DFT results

formula, system, method, remark, result
a-In-Ga-Mg-O (In:Ga:Mg = 1:1:1) containing an H_i defect, realization no. 6 of the 154-atom cell, HSE06 (relaxed in HSE06), a learned potential made the glass; not checked against measurements; the RPA puts such levels lower in energy, "transition level below conduction band (+1/-1, between each charge's most stable site, counting only the hydride at -1) -0.43 eV; transition level below conduction band (+1/-1, between each charge's most stable site) 0.10 eV"
N_O in amorphous Ga-Zn oxide (Ga:Zn = 1:1), "O site, d(Ga–O) = 1.85, 1.89 Å and d(Zn–O) = 1.97 Å in the defect-free cell", DFT-r2SCAN, "a learned potential made the glass; not checked against measurements, and a related check on crystals missed; a single hole may be bound too weakly; one site in one model", transition level below conduction band (+1/0) 1.57 eV; transition level above valence band (+1/0) 0.03 eV
amorphous indium tin oxide (In:Sn = 9:1 in atomic ratio) with interstitial hydrogen, realization no. 6 of the 153-atom cell, DFT-r2SCAN, a learned potential made the glass; not checked against measurements; the RPA puts such levels lower in energy; the trap may ionise in a larger cell, "transition level below conduction band (+1/-1, between each charge's most stable site) -1.22 eV"
F_O in amorphous Ga-Zn oxide (Ga:Zn = 2:1), average of 7 substituted O sites with 2 Ga and 1 Zn neighbors, DFT-HSE06, a learned potential made the glass; not checked against measurements, transition level below conduction band (+1/-1) -0.33 eV
rutile TiO₂, tantalum at an interstitial site (Taᵢ), DFT-HSE06, "a lower state may be missing; spin-orbit coupling matters here, and is left out; a less sure level; less sure for a partly filled d or f shell; the host's gap is unsure; the guest may have taken a host atom's site; this method missed its lab check", transition level below conduction band (+4/+3) 0.06 eV
Sn adatom on free-standing monolayer SnO, -, r2SCAN+rVV10, such values missed their lab check, transition level below conduction band (-1/-2) 0.00 eV
H adatom adjacent to a vacant W site in suspended monolayer 2H-WSe₂, -, rev-vdW-DF2, such values missed their lab check, transition level below conduction band (-1/-2) -0.24 eV
amorphous indium gallium oxide (In:Ga = 1:5 in atomic ratio) with interstitial oxygen, "site where the 0 charge state forms a peroxide anion, each O coordinated to two Ga, at 2.00 and 2.09 Å for one O and 1.87 and 1.99 Å for the other", DFT-HSE06, "a learned potential made the glass; not checked against measurements, and a related check on crystals missed; a single hole may be bound too weakly; one site in one model", transition level below conduction band (-1/-2) 1.94 eV; transition level above valence band (-1/-2) 1.26 eV
an O vacancy in amorphous Ga-Sn-Zn oxide (Ga:Sn:Zn = 1:2:4), mean over 3 sites with 1 Ga + 1 Sn + 2 Zn around the O site, DFT-HSE06, "a learned potential made the glass; not checked against measurements; the RPA puts such levels lower in energy; some of its traps are shallow in r2SCAN, and may ionise in a larger cell", "transition level below conduction band (+2/0) -0.06 eV; transition level below conduction band (+2/0, after any downhill hop at each charge) -0.19 eV; transition level below conduction band (+2/0, with both charges kept at one site) -0.06 eV"
O on N's site beside O on N's site in free-standing monolayer h-BN, -, DFT-HSE06, the conduction band edge is a weakly bound state; such values missed their lab check, transition level below conduction band (+2/+1) 4.75 eV; transition level below conduction band (+1/0) 3.30 eV
F on O's site in amorphous InGaZnO4, "at an O site originally bonded to Ga at 1.82 Å, Zn at 2.01 Å, In at 2.11 Å", HSE06 (relaxed in HSE06), "a learned potential made the glass; not checked against measurements; one site in one model; one of its charges may have a lower form; the ion has left its site, so it's more like an interstitial near a neutral vacancy; includes a lasting rearrangement of the glass", transition level below conduction band (+1/-1) -0.37 eV
substitutional In on the Mo site in freestanding 2H-MoS₂ monolayer, -, rev-vdW-DF2, such values missed their lab check, transition level below conduction band (-1/-2) -0.23 eV
a-In-Hf-Zn-O (In:Hf:Zn = 3:1:2) containing an H_i defect, site-averaged, HISS, "a learned potential made the glass; not checked against measurements; some of its traps are shallow in r2SCAN, and may ionise in a larger cell", "transition level below conduction band (+1/-1) -0.12 eV; transition level below conduction band (+1/-1, after any downhill hop at each charge) -0.12 eV"
N on O's site in amorphous In-Zn oxide (In:Zn = 1:5), "at an O site originally bonded to Zn at 2.08 Å, Zn at 2.08 Å, In at 2.20 Å, In at 2.31 Å", DD-PBE0, "a learned potential made the glass; not checked against measurements, and a related check on crystals missed; a single hole may be bound too weakly; one site in one model; includes a lasting rearrangement of the glass", transition level below conduction band (+1/0) 0.69 eV; transition level above valence band (+1/0) 2.12 eV
interstitial O in amorphous In-Ga-Zn oxide (In:Ga:Zn = 2:1:1), "at a site where it rests at charge 0 as a peroxide ion, with O bonded to Ga at 2.05 Å, In at 2.49 Å, In at 2.60 Å, and O bonded to In at 2.15 Å, In at 2.21 Å", DFT-r2SCAN, "a learned potential made the glass; not checked against measurements, and a related check on crystals missed; a single hole may be bound too weakly; one site in one model; includes a lasting rearrangement of the glass; a lower form of another sort isn't counted", transition level below conduction band (0/-1) 0.17 eV; transition level above valence band (0/-1) 1.07 eV
interstitial H in amorphous In-Sn-Zn oxide (In:Sn:Zn = 4:1:1), 150-atom sample no. 3, HISS, a learned potential made the glass; not checked against measurements, "transition level below conduction band (+1/-1, between each charge's most stable site, counting only the hydride at -1) -1.10 eV; transition level below conduction band (+1/-1, between each charge's most stable site) -0.88 eV"